## hafnium(IV) silicate (I41/amd, tetragonal), defect pair of Si on the Hf site and Si on the Hf site, charge +3, C1 symmetry, atom: one of the defect's two Si, with 4 O as neighbours
r2SCAN meta-GGA results
remark: further local modes may be missing
single-atom (Einstein) wavenumber (stiffest axis, with all other atoms held): 807 cm-1
single-atom (Einstein) wavenumber (middle axis, with all other atoms held): 624 cm-1
single-atom (Einstein) wavenumber (softest axis, with all other atoms held): 504 cm-1

## Si–H-terminated 4H-SiC(0001) (one H on each outermost Si), one impact of a neutral 25 eV Ar atom, incident along the normal, aimed at a point 0.1 Å from the highest Si atom, on a line that passes 0.10 Å from H 1.5 Å above the top and 0.10 Å from Si at the top, slab at 0 K
r²SCAN molecular dynamics results
remark: not checked against measurements; one trajectory, not a mean
kinetic energy of the reflected Ar: 3.89 eV
share of its energy that the reflected Ar keeps: 15.6 %
kinetic energy of the H ejected from the front: 1.94 eV
exit angle of the H ejected from the front (from the normal): 39 degrees
exit angle of the reflected Ar (from the normal): 7 degrees
scattering angle of the reflected Ar (from its incident direction): 173 degrees

## zirconium(III) nitride (Fm-3m, cubic), Fe dissolved, rich limits set by the pure elements or spontaneous vacancies, ignoring other compounds
PBEsol on r²SCAN geometries results
remark: the same calculation in r2SCAN missed its lab check
equilibrium activation energy of diffusion by Zr vacancies, from its most stable site (Zr-rich): 6.79 eV
equilibrium activation energy of diffusion by N vacancies, from its most stable site (Zr-rich): 2.69 eV
equilibrium activation energy of diffusion by Zr vacancies, from its most stable site (N-rich): 2.90 eV
equilibrium activation energy of diffusion by N vacancies, from its most stable site (N-rich): 10.69 eV

## a single Fe adatom at a close-packed step of V(110)
RPBE results
remark: the same calculation in r2SCAN+rVV10 missed its lab check on metal adatoms; the adatom is metastable, as it's lower once it enters or rearranges the surface; the program warned about an electronic state; functionals disagree on its spin
adsorption energy at the step's foot, from the free atom (negative if bound): -4.338 eV